Calculated properties

At the ωB97X-D3(BJ) level, the protonolysis reaction SiH2Cl2(g) + CH3SH(g) → SiH2ClSCH3(g) + HCl(g) shows an entropy change of the reaction at 298 K and 1 bar of -9.2 J/(mol K) and a ΔZPE of reaction of -4.0 kJ mol⁻¹.
According to PBE0-D3(BJ), the gas-phase reaction Mo(CO)5(PF3) → Mo(CO)5 + PF3 (remark: this method missed its lab check) has an entropy change of the reaction at 298 K and 1 bar of 169 J/(mol K).
According to ωB97X-D3(BJ), the gas-phase ligand exchange InHCl2 + SiH4 → InH2Cl + SiH3Cl has an entropy change of the reaction at 298 K and 1 bar of 10.2 J/(mol K) and a ΔZPE of reaction of -0.6 kJ mol⁻¹.
According to ωB97X-D3(BJ), the protonolysis reaction WO2Cl2(g) + HBr(g) → WO2BrCl(g) + HCl(g) has an entropy change of the reaction at 298 K and 1 bar of 4.6 J/(mol K) and a ΔZPE of reaction of 0.7 kJ mol⁻¹.
According to ωB97X-D3(BJ), the gas-phase protolysis BBr(NH2)2 + NH3 → B(NH2)3 + HBr has an entropy change of the reaction at 298 K and 1 bar of 13.0 J/(mol K) and a ΔZPE of reaction of -11.2 kJ mol⁻¹.
At the ωB97X-D3(BJ) level, the gas-phase formation of WO(CH3)3F and Al(CH3)2F from WO(CH3)2F2 and Al(CH3)3 via ligand exchange shows an entropy change of the reaction at 298 K and 1 bar of 19.2 J/(mol K) and a ΔZPE of reaction of 1.2 kJ mol⁻¹.
According to ωB97X-D3(BJ), the gas-phase silylation Sc(Me-amd)Cp2 + SiH4 → Sc(SiH3)Cp2 + HMe-amd (HMe-amd: N,N'-dimethylacetamidine, Me-amd: N,N'-dimethylacetamidinate) has an entropy change of the reaction at 298 K and 1 bar of 47.4 J/(mol K) and a ΔZPE of reaction of 9.2 kJ mol⁻¹.
At the ωB97X-D3(BJ) level, the protonolysis reaction MoO2Br2(g) + CH3SH(g) → MoO2(CH3S)Br(g) + HBr(g) shows an entropy change of the reaction at 298 K and 1 bar of -8.3 J/(mol K) and a ΔZPE of reaction of -4.9 kJ mol⁻¹.
According to ωB97X-D3(BJ), the gas-phase oxidative addition Ru(chd)(CO)2 + GeH4 → RuH(GeH3)(chd)(CO)2 (chd: 1,3-cyclohexadiene) (remark: a species has a lower, rearranged form) has an entropy change of the reaction at 298 K and 1 bar of -155.0 J/(mol K) and a ΔZPE of reaction of 7.7 kJ mol⁻¹.
At the ωB97X-D3(BJ) level, the gas-phase silylation Mo(CH2CHCH2)Cp(CO)2 + Si2Cl6 → Mo(SiCl3)Cp(CO)2 + SiCl3CH2CHCH2 (remark: an atom bridges the metal and another atom in the product) shows an entropy change of the reaction at 298 K and 1 bar of 34.3 J/(mol K) and a ΔZPE of reaction of -2.6 kJ mol⁻¹.
According to PBE0-D3(BJ), the gas-phase reaction Hf(OMe)3(OEt) → Hf(OMe)3 + OEt (remark: not checked against measurements) has an entropy change of the reaction at 298 K and 1 bar of 187 J/(mol K).
According to ωB97X-D3(BJ), the gas-phase oxidative addition Pt(CH3)2(cod) + CH3CH2I → Pt(C2H5)(CH3)2(cod)I (cod: 1,5-cyclooctadiene) has an entropy change of the reaction at 298 K and 1 bar of -187.2 J/(mol K) and a ΔZPE of reaction of 11.6 kJ mol⁻¹.
According to ωB97X-D3(BJ), the protonolysis reaction MoCl5(g) + PH3(g) → Mo(PH2)Cl4(g) + HCl(g) has an entropy change of the reaction at 298 K and 1 bar of -6.0 J/(mol K) and a ΔZPE of reaction of -0.5 kJ mol⁻¹.
At the ωB97X-D3(BJ) level, the gas-phase protolysis Ti(N(CH3)2)3Cp + N2H4 → Ti(N(CH3)2)2(NH2NH)Cp + HN(CH3)2 shows an entropy change of the reaction at 298 K and 1 bar of -13.8 J/(mol K) and a ΔZPE of reaction of 2.8 kJ mol⁻¹.
According to ωB97X-D3(BJ), the gas-phase oxidative addition RuCl2(CO)2 + CH3CH2I → Ru(C2H5)Cl2I(CO)2 (remark: a species has a lower, rearranged form) has an entropy change of the reaction at 298 K and 1 bar of -191.1 J/(mol K) and a ΔZPE of reaction of 3.1 kJ mol⁻¹.
According to ωB97X-D3(BJ), the gas-phase formation of SiH2Cl2 and GeH3Cl from SiHCl3 and GeH4 via ligand exchange has an entropy change of the reaction at 298 K and 1 bar of 19.3 J/(mol K) and a ΔZPE of reaction of 3.3 kJ mol⁻¹.
According to ωB97X-D3(BJ), the protonolysis reaction RuH2(PF3)4(g) + HCl(g) → RuHCl(PF3)4(g) + H2(g) has an entropy change of the reaction at 298 K and 1 bar of -28.0 J/(mol K) and a ΔZPE of reaction of -6.3 kJ mol⁻¹.
According to ωB97X-D3(BJ), the gas-phase protolysis TaH3Cp2 + CH3OH → TaH2(CH3O)Cp2 + H2 has an entropy change of the reaction at 298 K and 1 bar of -37.5 J/(mol K) and a ΔZPE of reaction of -17.6 kJ mol⁻¹.
According to ωB97X-D3(BJ), the protonolysis reaction RhH(CO)4(g) + HBr(g) → RhBr(CO)4(g) + H2(g) has an entropy change of the reaction at 298 K and 1 bar of -24.3 J/(mol K) and a ΔZPE of reaction of -8.6 kJ mol⁻¹.
At the ωB97X-D3(BJ) level, the gas-phase oxidative addition Rh(C2H4)2(acac) + N2H4 → Rh(C2H4)2(acac)(NH2)2 (acac: acetylacetonate) shows an entropy change of the reaction at 298 K and 1 bar of -148.8 J/(mol K) and a ΔZPE of reaction of -2.3 kJ mol⁻¹.
At the ωB97X-D3(BJ) level, the gas-phase formation of MoF4I and SiH2FI from MoF5 and SiH2I2 via ligand exchange shows an entropy change of the reaction at 298 K and 1 bar of -1.5 J/(mol K) and a ΔZPE of reaction of 2.4 kJ mol⁻¹.
According to ωB97X-D3(BJ), the gas-phase abstraction pathway from Al(CH3)3 + NH2 to Al(CH2)(CH3)2 + NH3 has an entropy change of the reaction at 298 K and 1 bar of 6.3 J/(mol K) and a ΔZPE of reaction of 7.6 kJ mol⁻¹.
According to ωB97X-D3(BJ), the gas-phase ligand exchange Sn(CH3)Cl3 + Al(CH3)3 → Sn(CH3)2Cl2 + Al(CH3)2Cl has an entropy change of the reaction at 298 K and 1 bar of 8.8 J/(mol K) and a ΔZPE of reaction of 4.1 kJ mol⁻¹.
At the ωB97X-D3(BJ) level, the gas-phase ligand exchange TiCpCl3 + AlH3 → TiHCl3 + AlH2Cp shows an entropy change of the reaction at 298 K and 1 bar of 28.4 J/(mol K) and a ΔZPE of reaction of -0.5 kJ mol⁻¹.